crystal  symmetry  case  functional  result
Sn₆Si₃Ge  R3m  -0.5% axial strain in the [11-20] direction  r²SCAN  minimum optical phonon frequency ω_min at the Γ point (imaginary modes negative) 32.10 cm-1
SnFr₂Cl₄  I4/mmm  -  BLYP+SOC  calculated E_gap 1.81 eV
BeCu2Cl4  I-42m  at 8 GPa  r²SCAN  minimum optical phonon frequency ω_min at the Γ point (imaginary modes negative) 55.93 cm-1
RuSrO₄F  C2/m  -  AM05  calculated E_gap 0.00 eV